First-principles data

At the HSE06 level, the point defect Br_{Cl}⁰ in a sheet of Bi₂O₂ClBr (24-atom simulation cell, biaxially strained in-plane by -2%) shows an electron affinity χ of 4.13 eV. At the mBEEF level, the (100) surface of CaYAgS3 (space group P21/m) (21.9 Å film) shows an electron affinity χ of 4.56 eV. According to HISS, the (0 0 1) surface of SrSnS₂ (strontium tin sulfide) (space group P2₁/m) (t_film = 11.8 Å) has an electron affinity χ of 1.93 eV. At the LDA level, the (1 0 0) surface of InAl₂NP₂ (space group Imm2) (t_film = 5.6 Å) shows an electron affinity χ of 4.71 eV. At the HSE06 level, the (1 0 0) surface of MgZnSe₂ (magnesium zinc selenide) (space group Pna2₁) (t_film = 10.6 Å) shows an electron affinity χ of 3.39 eV. At the PBEsol level, the (0 1 0) surface of In₃SbS₆ (space group P2₁/m) (t_film = 7.7 Å) shows an electron affinity χ of 4.34 eV. According to r2SCAN, the (1 0 0) surface of La₂NBi (space group P4/nmm) (t_film = 4.8 Å) has an electron affinity χ of 2.29 eV. At the HISS level, the (1 0 0) surface of Mg₂ZnS₂Se (space group Cmc2₁) (t_film = 17.9 Å) shows an electron affinity χ of 2.66 eV. According to SCAN, the (1 0 0) surface of LaSe₂ (lanthanum diselenide) (space group Immm) (t_film = 8.6 Å) has an electron affinity χ of 3.95 eV. At the PBEsol level, the (11-20) surface of MgPbSnSe₃ (magnesium lead tin selenide) (space group P3m1) (t_film = 8.3 Å) shows an electron affinity χ of 3.64 eV. At the HSE06 level, the (11-20) surface of MgLaCuP₂ (magnesium lanthanum copper phosphide) (space group P3m1) (t_film = 4.1 Å) shows an electron affinity χ of 2.27 eV. According to r2SCAN, the (1 0 0) surface of BeZn₃Se₄ (beryllium zinc selenide) (space group I-42m) (t_film = 5.5 Å) has an electron affinity χ of 4.91 eV.